Computed values

Calculations on the Si_Al-Si_Al complex in theta-aluminum(III) oxide (charge +1, spin 1/2, on the Al site with 4 O at a mean 1.77 Å and the Al site with 4 O at a mean 1.77 Å, about Cs symmetry, nucleus: O with 3 Al at 1.75 to 1.86 Å, 3.1 Å from the atom with the most spin) with HSE06 (remark: this charge is never the stable one) yield a ¹⁷O A_iso of -22.1 MHz, an anisotropic ¹⁷O hyperfine coupling constant b (A∥ = a + 2b) of -3.45 MHz, a quadrupolar coupling constant χ of oxygen-17 of 3.33 MHz, an asymmetry of the EFG tensor of 0.13, an atomic spin population (Voronoi partitioning) of 0.039 electrons and a s-projected spin magnetization within the atom's PAW sphere of 0.002 electrons.
With r²SCAN on HSE06 geometries, we obtain for the Zr_In-O_i complex in c-diindium trioxide (charge 0, spin 1/2, on the In site with 6 O at a mean 2.19 Å, about C1 symmetry, nucleus: O with 3 In at 2.11 to 2.23 Å and 1 Zr at 2.18 Å, 2.49 Å from the atom with the most spin) (remark: this charge is never the stable one; in a test radical the isotropic part was over 25% off the all-electron value) a ¹⁷O A_iso of -8.34 MHz and an anisotropic ¹⁷O hyperfine coupling constant b (A∥ = a + 2b) of -5.14 MHz.
With PBEsol on HSE06 geometries, we obtain for the Si_Hf-Li_i complex in m-hafnium(IV) oxide (charge 0, spin 1/2, about C1 symmetry, nucleus: O with 1 Li at 1.90 Å and 3 Hf at 2.12 to 2.21 Å, 2.73 Å from the atom with the most spin) (remark: this charge is never the stable one) a ¹⁷O A_iso of -17.2 MHz, an anisotropic ¹⁷O hyperfine coupling constant b (A∥ = a + 2b) of -4.21 MHz, a quadrupolar coupling constant χ of oxygen-17 of 0.84 MHz and an atomic spin population (Voronoi partitioning) of 0.034 electrons.
With r²SCAN on HSE06 geometries, we obtain for Mn_Hf in ordered Hf0.5Zr0.5O2 (Pc) (polar orthorhombic phase, Hf and Zr in alternate (001) planes, charge -2, spin 5/2, about C1 symmetry, nucleus: O with 2 Zr at 2.07 to 2.20 Å, 1 Hf at 2.15 Å and 1 Mn at 2.34 Å, 2.34 Å from the atom with the most spin) (remark: in a test radical the isotropic part was over 25% off the all-electron value) a ¹⁷O A_iso of -6.24 MHz and an anisotropic ¹⁷O hyperfine coupling constant b (A∥ = a + 2b) of -1.12 MHz.
Calculations on N on O's site next to N on O's site in rutile GeO2 (P42/mnm) (charge -1, spin 1/2, about C1 symmetry, nucleus: O with 3 Ge at 1.86 to 2.00 Å, 2.68 Å from the atom with the most spin) with DD-PBE0 on HSE06 geometries yield a ¹⁷O A_iso of -3.23 MHz, an anisotropic ¹⁷O hyperfine coupling constant b (A∥ = a + 2b) of -2.62 MHz, a quadrupolar coupling constant χ of oxygen-17 of 7.89 MHz and an atomic spin population (Voronoi partitioning) of 0.013 electrons.
With PBEsol on HSE06 geometries, we obtain for the Al_Mg-Ti_Mg complex in rock salt magnesium monoxide (charge +1, spin 1, about C2v symmetry, nucleus: O with 6 Mg at 2.10 Å, 4.71 Å from the atom with the most spin, mean of 2 alike) a ¹⁷O A_iso of -2.49 MHz, an anisotropic ¹⁷O hyperfine coupling constant b (A∥ = a + 2b) of -0.12 MHz, a quadrupolar coupling constant χ of oxygen-17 of 0.12 MHz and an atomic spin population (Voronoi partitioning) of 0.002 electrons.
With HSE06, we obtain for the Mg_Ga-Sn_Ga complex in beta-gallium sesquioxide (charge +1, spin 1/2, on the Ga site with 6 O at a mean 2.00 Å and the Ga site with 6 O at a mean 2.00 Å, about C1 symmetry, nucleus: O with 3 Ga at 1.85 to 1.93 Å, 2.76 Å from the atom with the most spin) a ¹⁷O A_iso of -5.14 MHz, an anisotropic ¹⁷O hyperfine coupling constant b (A∥ = a + 2b) of -6.00 MHz, a quadrupolar coupling constant χ of oxygen-17 of 6.65 MHz, an asymmetry of the EFG tensor of 0.13, an atomic spin population (Voronoi partitioning) of 0.031 electrons and a s-projected spin magnetization within the atom's PAW sphere of 0.001 electrons.
Calculations on F on O's site next to Mg on Ti's site in rutile TiO2 (P42/mnm) (charge 0, spin 1/2, about C1 symmetry, nucleus: O with 1 Mg at 2.06 Å and 2 Ti at 2.06 to 2.11 Å, with the most spin) with PBEsol on HSE06 geometries (remark: this charge is never the stable one) yield a ¹⁷O A_iso of -20.8 MHz, an anisotropic ¹⁷O hyperfine coupling constant b (A∥ = a + 2b) of -81.7 MHz, a quadrupolar coupling constant χ of oxygen-17 of -8.05 MHz and an atomic spin population (Voronoi partitioning) of 0.567 electrons.
With PBEsol on HSE06 geometries, we obtain for As on Si's site next to Zr on Si's site in α-quartz SiO2 (P3221) (charge 0, spin 1/2, about C1 symmetry, nucleus: O with 2 Si at 1.62 to 1.63 Å, 4.22 Å from the atom with the most spin) (remark: this charge is never the stable one) a ¹⁷O A_iso of -3.56 MHz, an anisotropic ¹⁷O hyperfine coupling constant b (A∥ = a + 2b) of -3.36 MHz, a quadrupolar coupling constant χ of oxygen-17 of -4.82 MHz and an atomic spin population (Voronoi partitioning) of 0.019 electrons.
Calculations on Y_Zr in zirconium(IV) silicate (I41/amd) (charge 0, spin 1/2, about C1 symmetry, nucleus: O with 1 Si at 1.66 Å and 2 Zr at 2.22 to 2.29 Å, 2.32 Å from the atom with the most spin) with HSE06 (remark: the defect's images may have set the spin's place) yield a ¹⁷O A_iso of -49.3 MHz, an anisotropic ¹⁷O hyperfine coupling constant b (A∥ = a + 2b) of -55.2 MHz, an atomic spin population (Voronoi partitioning) of 0.333 electrons, a s-projected spin magnetization within the atom's PAW sphere of 0.008 electrons and a local p-channel spin population (PAW-sphere projection) of 0.287 electrons.
With DD-PBE0 on HSE06 geometries, we obtain for Sc_Zr in monoclinic zirconium(IV) oxide (P21/c) (charge 0, spin 1/2, about C1 symmetry, nucleus: O with 2 Zr at 2.02 to 2.05 Å and 1 Sc at 2.15 Å, 2.74 Å from the atom with the most spin) (remark: a lower, rearranged state exists) a ¹⁷O A_iso of -3.87 MHz, an anisotropic ¹⁷O hyperfine coupling constant b (A∥ = a + 2b) of -5.77 MHz, a quadrupolar coupling constant χ of oxygen-17 of 0.81 MHz and an atomic spin population (Voronoi partitioning) of 0.032 electrons.
Calculations on the B_Si-F_O complex in hafnon (hafnium(IV) silicate) (charge -1, spin 1/2, about Cs symmetry, nucleus: O with 1 Si at 1.65 Å and 2 Hf at 2.10 to 2.11 Å, 2.66 Å from the atom with the most spin) with PBEsol on HSE06 geometries (remark: this charge is never the stable one) yield a ¹⁷O A_iso of -60.0 MHz, an anisotropic ¹⁷O hyperfine coupling constant b (A∥ = a + 2b) of -6.57 MHz, a quadrupolar coupling constant χ of oxygen-17 of -2.27 MHz and an atomic spin population (Voronoi partitioning) of 0.053 electrons.